Simulation summary

* O-precovered Ru(0001) (0.25 ML, hcp sites, 2×2), intact adsorbed hexafluoroacetylacetone (enol), at a coverage of 0.99/nm²: r2SCAN on r2SCAN+rVV10 geometries work function after adsorption 5.43 eV